Calculated properties

Compound; Case; Functional; Remark; E(+1/0) − EV, with EV of amorphous InGaZnO4 [eV]
near-interface C_O plus H in an a-SiO2/a-InGaZnO4 stack; within non-crystalline SiO2, 1.2 Å from interface no. 1; TASK; "one site in one model; a metastable level in HSE06; its depth differs with its charge; the same calculation in HSE06 missed its lab check"; 0.95